First-principles data

aqueous conversion of [Zn(H2PO4)3(H2O)3]⁻ (octahedral, singlet, ligand bound by 2 phosphoryl O and 1 phosphoryl OH, protonated at coordinated phosphoryl O and phosphoryl O ×5) to [Zn(H2PO4)3(H2O)]⁻ (tetrahedral, singlet, ligand bound by 3 phosphoryl O, protonated at phosphoryl O ×6), balanced by liquid water; ligand, in any protonation state: phosphate
functional: r²SCAN-D4/SMD//B3LYP-D4 with no outer waters
remark: not checked against measurements
ΔG°(25 °C): -5.4 kJ/mol